Computed values

At the ωB97M-V//PBE0-D3(BJ) level, gaseous Co(CO)4 shows a ground-state spin multiplicity of 2.
According to r²SCAN, vanadium diffusing interstitially in m-hafnium dioxide (path: the lowest for long-range travel along one line, charge +2) (remark: not checked against measurements) has a migration barrier of 2.64 eV.
According to ωB97M-V//ωB97X-D3(BJ), the ligand redistribution TiCl4(g) + Al(CH3)3(g) → Ti(CH3)Cl3(g) + Al(CH3)2Cl(g) has a Eckart tunneling factor at the highest transition state (100 °C) of 1, a Eckart tunneling factor at the highest transition state (200 °C) of 1, a Eckart tunneling factor at the highest transition state (300 °C) of 1 and a Eckart tunneling factor at the highest transition state (400 °C) of 1.
According to r²SCAN, an interstitial O2 molecule in a-InZnO with In:Zn = 1:3 (charge -2, as a peroxide ion, with O bonded to Zn at 1.98 Å, Zn at 2.09 Å, In at 2.58 Å, and O bonded to Zn at 2.16 Å, Zn at 2.27 Å, Zn at 2.41 Å, In at 2.42 Å) (remark: a learned potential made the glass) has a O-O bond length of 1.507 Å, a highest harmonic wavenumber of the defect's atoms, with the host held of 801 cm-1 and a mean Bader charge of that O of -0.72 e.